formula & case & method & remark & nearest-neighbour distance from the molecule's Y to inhibitor H [Å] & height of the precursor Y atom above the topmost heavy atom of the undisturbed layer [Å] & net Bader charge on the adsorbed molecule [e] \\
\hline
a-HfO2 (6.7 OH/nm²) & tris(methylcyclopentadienyl)yttrium adsorbed on a full inhibitor layer of (dimethylamino)trimethylsilane (bound by SiMe3(NMe2) + H* → SiC3H9* + C2H7N; 2.5 per nm²), less one molecule per cell,, 1.19 nm² periodic slab model & r2SCAN+rVV10 & one patch of a glass that a learned potential made & 3.00 & -0.8 & 0.02 \\